DFT-r2SCAN run on RbUIrO6 in Imma finished: distance to the convex hull = 61 meV/atom, cohesion energy = 5.51 eV per atom, mass density = 6.81 g/cc, spin-orbit-corrected formation energy per atom = -2.177 eV per atom